* niobium monosulfide in P6_3mc: PBE formation energy -0.96 eV per atom
* Re3S2Br5 in I-4: PBE formation energy -0.47 eV per atom
* Rb3ZnP2H in Cm: r²SCAN formation energy -0.43 eV per atom
* LiMnFeO4 in Cc: r2SCAN+U formation energy -1.90 eV per atom